First-principles data

[rev-vdW-DF2] reaction 11/8 Mo5Si3(s) + MoF6(g) → 21/8 Mo3Si(s) + 3/2 SiF4(g) (remark: this method missed its lab check, putting depositions too far uphill): reaction energy (electronic) = -5.05 eV, Gibbs free energy of reaction at 200 °C and 1 bar partial pressure of each gas = -5.32 eV, Gibbs free energy of reaction at 300 °C and 1 bar partial pressure of each gas = -5.37 eV, Gibbs free energy of reaction at 400 °C and 1 bar partial pressure of each gas = -5.43 eV
[PBEsol on r2SCAN geometries] single interstitial Mo atom in a-GeSe, charge q = +4, EF − E_VBM = Eg/2, mean of the per-cell minimum-energy sites (remark: not checked against measurements; a learned potential made the glass; charge or spin leaves the guest in some cells): dissolution energy relative to bulk Mo = 1.59 eV, solution energy relative to a free Mo atom = -5.53 eV
[HISS] N-decorated O vacancy near the interface of amorphous HfO2 on amorphous InGaZn4O7, 1.8 Å into the a-InGaZn4O7 from interface 1 (remark: one site in one model; shallow levels aren't counted; the defect moves or rebonds away from this site; includes a wider rearrangement of the stack; a more oxidized form may be more stable; its depth differs with its charge): stable charge state q at EF = EV (amorphous InGaZn4O7) = 5 e
[DFT (r2SCAN)] TiSi (titanium monosilicide) (Pnma), interstitial Ge diffusion, setting with b shortest and a longest: Bader charge of Ge in the lowest-energy configuration = -1.23 e, μ(Ge) in the lowest-energy state = 0 Bohr magnetons, relaxation volume in the lowest-energy state = 19.8 Å3, closest Ge-Si contact in the lowest-energy structure = 2.45 Å, closest Ge-Ti contact in the lowest-energy structure = 2.56 Å
[DFT-LDA] wurtzite GaN with Ca on 8.33% of the cation sites and Hf on 8.33% of the cation sites, (0001) film at 0% biaxial strain, one quasi-random Ga40Ca4Hf4N48 cell, uniform polarization reversal through the layered hexagonal structure (remark: not checked against measurements): polarization switching barrier = 433.1 meV per formula unit, reaction energy of polarization switching, E_final − E_initial, without dopant rearrangement = 12.9 meV per formula unit, ½ΔP on switching, c-axis component = 125.8 μC cm⁻²
[CCSD(T)//ωB97X-D3(BJ)] the gas-phase protolysis WF6 + CH3CH2OH → W(CH3CH2O)F5 + HF (remark: the same calculation in ωB97M-V missed its lab check on transition metals' reaction enthalpies): ΔH_rxn at 298 K = -32.5 kJ mol⁻¹
[PBE0-D3(BJ)/SMD//B3LYP-D4] the aqueous cleavage of the Si-N bond of Si(CH3)(NH2)2-NHSiH3 (a cluster model of SiCN) by H2PO4⁻, 3 further explicit waters, etchant at 1 mol/L, associative path (remark: this method missed its lab check; probably overstates the barrier, as another protonated group would leave first; ωB97M-V's Si-N barriers are far below those from measured etch rates): free energy of activation ΔG_act (25 °C, max. rise from reactants or any prior minimum, even off-path) = 38.5 kJ mol⁻¹, log10(k_Eyring/s⁻¹) per bond at 25 °C with 1 mol/L etchant = 6.1
[LAK on r2SCAN geometries] Si3Ge (P-4m2) with V on 6.25% of the Ge sites (7.5×10²⁰ cm⁻³), ordered alloy, periodic array of neutral dopants, at the undoped r2SCAN lattice, no spin-orbit coupling (remark: not checked against measurements): EV(doped) − EV(undoped) with the host cores aligned = -0.169 eV, spectral weight retained by the valence band edge = 80 %, V character at the top of the valence band = 12 %, Ev(minority spin) − Ev(majority spin) = 0.102 eV
[PBEsol on rescaled r2SCAN geometries] Ru (ruthenium) (P63/mmc), substitutional Mn-Mn pair on Ru sites, 96-site supercell, 5.05 Å apart, on lattice sites 5.06 Å apart, sharing 1 host neighbour, antiparallel moments (remark: the same calculation in r2SCAN missed its lab check on indium's pairs in Cu and Ag; the functionals find different magnetic states): Eb (positive if bound) = 0.006 eV
[hybrid DFT (HSE06)] diamond cubic Si (Fd-3m), In on Si's site next to interstitial Ni, charge 0, spin 1/2, about Cs symmetry, nucleus: Ni with 5 Si at 2.27 to 2.37 Å and 1 In at 2.53 Å, part of the defect and with the most spin: N↑ − N↓ in the atom's Voronoi cell = 0.422 electrons, integrated p spin density inside the atomic PAW sphere = -0.002 electrons, Nd↑ − Nd↓ in the atom's PAW sphere = 0.452 electrons
[DFT (r2SCAN)] cubic BAs (F-43m), As on B's site next to Si on B's site, in its lowest form at each charge (remark: not checked against measurements): trace of the relaxation volume tensor for q = -1, EF at the VBM = 30.6 Å3, relaxation volume (charge state -1, electron reservoir at the CBM) = 31.8 Å3, biaxial strain coefficient of the defect formation energy ((001) plane, tensile positive), lowest value over all orientations, charge state -1, Fermi energy at the valence-band edge = -452 meV/%, maximum dE_f/dε over defect orientations for biaxial tensile strain in the (001) plane, q = -1, EF at the VBM = -337 meV/%, minimum ∂E_form/∂ε over orientations, uniaxial tension along [110] with lateral relaxation, charge state -1, Fermi level at Ev = -226 meV/%, formation energy change per unit tensile strain under [110] uniaxial stress, highest value over orientations, q = -1, EF at the valence band maximum = -148 meV/%
[harmonic transition-state theory on r2SCAN+rVV10//rev-vdW-DF2] the reaction SiH3CH3* → SiH2CH3* + H* on Ru/Si-terminated CsCl-type RuSi(110) precovered with 13.4 O per nm², 0.97 nm² cell (remark: the same calculation in rev-vdW-DF2 missed its lab check on clean surfaces' barriers; the surface itself rearranges; the layer rearranges into a lower form than its reference; it may split as it lands; the layer has a lower arrangement that the search missed; counts from the reactant's rearranged layer; the top may be too high, as its layer is in a higher form than the reactant's; may include a further rebuilding of the surface; the barrier may be too low, as DFT didn't follow the whole path): log10 of the rate constant of the forward reaction in s⁻¹ at 200 °C = -3.5, log10 of the rate constant of the forward reaction in s⁻¹ at 300 °C = -1.0, log10 of the rate constant of the forward reaction in s⁻¹ at 400 °C = 0.7
[HSE06 on r2SCAN geometries] In-Zn-O in the amorphous phase (In:Zn at. ratio 1:2), O atom (bonded to 1 In and 3 Zn; 3.07 Å from the defect) at an O vacancy with one H 2.9 Å away (charge -1; as H on metal; the missing O was bonded to 4 Zn; the metals nearest to the vacant site are Zn at 1.5 Å, Zn at 1.6 Å, Zn at 1.8 Å, Zn at 2.3 Å and Zn at 3.2 Å) (remark: such values missed their lab check; a learned potential made the glass; it may ionize in a larger cell; metals trap two of the electrons, and in HSE06 such forms are almost never as stable as charge +1): ¹⁷O quadrupolar coupling constant C_Q = -3.32 MHz
[RPBE//r2SCAN+rVV10] AlN(0001) partially F-terminated (0.75 F per top Al), etch step *AlF + *N + HF(g) + H2O(g) → *AlF-F + *N-H + H2O(g) (HF splitting its H-F bond over AlF and N, with H2O as the proton's relay), initial bonds (Å) of one N at the site: Al 1.91, Al 1.93, Al 1.94, Al 1.95, cell area (nm²): 1.00 (remark: not checked against measurements; other bonds change too; the polar slab has an unscreened field): reaction energy from separated reactants to separated products at the most favorable site found = -0.63 eV
[DFT (r2SCAN)] In-Zn-O in the amorphous phase (In:Zn at. ratio 1:3), Zn atom (bonded to 4 O; 3.51 Å from the defect) at an O vacancy holding two H (charge 0; as two H on metals; the missing O was bonded to 3 In and 1 Zn; nearest metals In at 1.7 Å, Zn at 2.3 Å, In at 2.4 Å, In at 2.7 Å and In at 3.6 Å) (remark: such values missed their lab check; a learned potential made the glass): electric quadrupole interaction constant C_Q(⁶⁷Zn) = -12.3 MHz, EFG asymmetry parameter η = 0.47
[DFT (r2SCAN)] a-InGaZnO (In:Ga:Zn = 2:1:3), Zn atom (bonded to 4 O; 3.87 Å from the defect) at an O vacancy (charge 0; the missing O was bonded to 1 In, 1 Ga and 2 Zn; nearest metals Zn at 1.6 Å, Zn at 1.6 Å, In at 2.0 Å, Ga at 2.3 Å and Zn at 3.3 Å) (remark: such values missed their lab check; a learned potential made the glass): electric quadrupole interaction constant C_Q(⁶⁷Zn) = -28.8 MHz, EFG asymmetry parameter η = 0.56
[r2SCAN+rVV10] substrate-free film with 6 layers of cations cut parallel to (-201) from a theta-phase Al2O3 crystal (C2/m), indices based on a 11.8 × 2.9 × 5.6 Å unit cell, 2×1 supercell, coverage of 2 HF per 41 Å² on each side (remark: not checked against measurements): expansion (+) or contraction (−) of the 1–2 cation layer spacing relative to bulk (numbering starts at the outermost layer, both faces averaged) = 5.1 %, expansion (+) or contraction (−) of the 2–3 cation layer spacing relative to bulk (numbering starts at the outermost layer, both faces averaged) = -0.4 %, expansion (+) or contraction (−) of the 3–4 cation layer spacing relative to bulk (numbering starts at the outermost layer, both faces averaged) = 0.8 %
[r2SCAN+rVV10] Ti-site co-substituted α-PbO2-type TiO2 (1 Mg + 2 Sb, 16-f.u. cell), most stable configuration found, fully relaxed cell, C2 symmetry (remark: not checked against measurements; the α-PbO2-type cell's phonons weren't tested): shortest cell length = 4.554 Å, length of the intermediate cell axis = 4.926 Å, length of the longest cell axis = 5.526 Å, cell volume per formula unit = 31.00 Å3, greatest distance of any atom from its ideal site = 0.14 Å
[RPBE on r2SCAN geometries] Mo3Si (Pm-3n), Re on Mo's site, rich limits set by the pure elements or spontaneous vacancies, ignoring other compounds (remark: not checked against measurements): dissolution energy of Re from bulk Re (Mo-rich) = 0.45 eV, dissolution energy of Re from bulk Re (Si-rich) = 0.04 eV
[HSE06 on r2SCAN geometries] a-InGaZnO (In:Ga:Zn = 1:1:4), O atom (bonded to 2 In and 2 Zn; 2.97 Å from the defect) at an O vacancy (charge 0; the missing O was bonded to 2 In and 2 Zn; nearest metals In at 1.5 Å, Zn at 1.8 Å, Zn at 2.2 Å, Ga at 3.0 Å and In at 3.1 Å) (remark: such values missed their lab check; a learned potential made the glass): ¹⁷O quadrupolar coupling constant C_Q = 2.81 MHz
[r2SCAN+rVV10] O adatom on Pd(100) (remark: not checked against measurements; the slab's magnetism may be an artefact): Ead, free-atom reference (negative for exothermic adsorption) = -4.193 eV
[RPBE on r2SCAN geometries] HfB2 (hafnium diboride) (P6/mmm), Re impurity, Δμi ≤ 0 and vacancy E_f ≥ 0 as the only bounds on the rich limits, no limits from other compounds (remark: not checked against measurements; may not be converged with the cell's size; this route is in doubt): activation energy for interstitial diffusion at equilibrium under Hf-rich conditions, referenced to the most stable site = 10.39 eV, activation energy for interstitial diffusion at equilibrium under B-rich conditions, referenced to the most stable site = 13.32 eV
[DFT (r2SCAN)] amorphous In-Ga oxide (In:Ga = 1:2), O atom (bonded to 1 In and 2 Ga; 3.64 Å from the defect) at interstitial H (charge -1; as a hydroxyl; nearest metals Ga at 2.4 Å, Ga at 2.5 Å, Ga at 2.5 Å, In at 2.9 Å and Ga at 3.2 Å) (remark: not checked against measurements; a learned potential made the glass; metals trap two of the electrons, and in HSE06 such forms are almost never as stable as charge +1; without the cell's charged background, about 0.2 eV higher per unit of positive charge; with the core hole its sign may differ): initial-state O 1s core-level shift (CLS) from the mean O binding energy in the defect-free film = 0.28 eV, initial-state chemical shift of the O 1s XPS binding energy from the same atom's defect-free value = -0.32 eV
[DFT (r2SCAN)] phosphorus substituting for silicon with added hydrogen close to the interface between Si4O5N2 and Si(001), at a depth of 3.5 Å in the Si from interface 1 (remark: one site in one model; not checked against measurements): binding energy Eb referenced to an isolated H atom, positive for a bound state, with the defect charge unchanged at +1 = 1.10 eV
[hybrid DFT (HSE06)] HfO2 (Pca21), Sc on Hf's site, net spin 1 μB at charge 0 and 0 μB at charge -1 (remark: the same atoms are lower as another defect): acceptor ionization energy (0/-) = 0.72 eV, trap depth Ec − Et (0/-) = 5.37 eV
[DLPNO-CCSD(T)/CBS//B3LYP-D4 plus ωB97M-V/SMD solvation] Si–C bond cleavage by aqueous HF2⁻ in the low-k organosilicate cluster model Si(OH)3-CH3, 1 extra explicit H2O, 1 M etchant, associative mechanism (remark: this method missed its lab check; the change with temperature is unreliable; B3LYP-D4 and ωB97M-V disagree, so the saddle may be misplaced; with so few waters the barrier may be far off): log10(k_Eyring/s⁻¹) per bond at 80 °C with 1 mol/L etchant = -11.1
[DFT (PBEsol)] (101)-oriented alpha-cristobalite SiO2 with 4.9 Q3 Si-OH surface sites per nm², band of the Si-O stretch of O bonded to Hf and Si (mixed with the O-C stretch of CH2 bonded to C and O; one mode per cell) at the reacting site after the step O-H* + Hf(OEt)4 → O-Hf(OEt)3* + EtOH, cell area 1.6 nm² (remark: such values missed their lab check in r2SCAN+rVV10; the product may have lower forms): ν̃_harm = 1038 cm⁻¹
[r2SCAN ΔSCF on r2SCAN+rVV10 geometries] fluorinated wurtzite-phase ZnO(10-10) carrying 11.9 F/nm², O atom (bonded to H and C, and to Zn of the surface; donating an H bond to F) of intact adsorbed iPrOH, coverage 0.75 × 10¹⁴ cm⁻² (remark: not checked against measurements; the surface is metastable, as it has a lower form; a bond of the surface opens): ΔEB(O 1s) relative to O bonded to H and C in the free 2-propanol molecule = 1.24 eV, initial-state part of the O 1s shift (relative to O bonded to H and C in gaseous iPrOH) = 2.86 eV, final-state (screening) part of the O 1s shift (relative to O bonded to H and C in gaseous iPrOH) = -1.62 eV
[PBEsol ΔSCF on r2SCAN+rVV10 geometries] clean (100) surface of TiN, C atom (in C5H5; bonded to H and 2 C; C-C 1.41 Å) of reacted NiCp2 (split into C5H5Ni (on N) and C5H5 (on Ti)), coverage 0.86 × 10¹⁴ cm⁻² (remark: its lab check passed, but had no case like this; other products may be lower): EB(C 1s) (EF = 0, calibrated to one experimental line) = 284.22 eV
[hybrid DFT (HSE06)] MgO (magnesium oxide), O monovacancy next to Ga replacing Mg (V_O–Ga_Mg), charge 0, spin 1/2, about C4v symmetry, nucleus: O with 6 Mg at 2.10 to 2.12 Å, 3.5 Å from the atom with the most spin, mean of 4 alike: ¹⁷O A-tensor eigenvalue of smallest magnitude = -3.54 MHz, intermediate-magnitude principal value of the ¹⁷O hyperfine tensor = -3.58 MHz, ¹⁷O A-tensor eigenvalue of largest magnitude = -6.33 MHz, core correction A1c to the ¹⁷O Fermi-contact hyperfine coupling = 0.55 MHz
[RPBE//rev-vdW-DF2] Al-terminated Ni2Al3(10-11) with an adlayer of CH2CHCH2, surface cell area 1.21 nm² (remark: not checked against measurements): average formation energy per adsorbate at a coverage of 0.8 nm⁻², relative to gas-phase CH4 and H2 = 2.49 eV, average formation energy per adsorbate at a coverage of 1.7 nm⁻², relative to gas-phase CH4 and H2 = 2.58 eV, average formation energy per adsorbate at a coverage of 2.5 nm⁻², relative to gas-phase CH4 and H2 = 2.68 eV, average formation energy per adsorbate at a coverage of 3.3 nm⁻², relative to gas-phase CH4 and H2 = 3.01 eV, average formation energy per adsorbate at a coverage of 4.1 nm⁻², relative to gas-phase CH4 and H2 = 3.33 eV, average formation energy per adsorbate at a coverage of 5.0 nm⁻², relative to gas-phase CH4 and H2 = 3.47 eV
[r2SCAN+rVV10] ZrO2:Y (Pca2₁, 12.5% cation-site substitution, 3.12% of O sites vacant for charge balance), Zr28Y4O62 SQS supercell, one configuration, matched to the polar phase's (001) plane at -2% biaxial strain, own lowest-energy orientation (remark: not checked against measurements): pseudocubic lattice parameter, shortest axis = 4.999 Å, length of the middle pseudocubic axis = 5.177 Å, pseudocubic long-axis length = 5.321 Å